First-principles data

Cs2AgCrBr6 in Fm-3m was studied in r2SCAN+U+rVV10, where its Br quadrupolar coupling magnitude equals 246 MHz and its maximum bromine nuclear quadrupole resonance (NQR) frequency equals 123 MHz. Within r2SCAN, the Ca-Ti-Ir compound Ca₂TiIr₃ in P6₃/mmc, hexagonal is found to have a Ti quadrupolar coupling magnitude of 44.0 MHz and a maximum titanium nuclear quadrupole resonance (NQR) frequency of 9.43 MHz.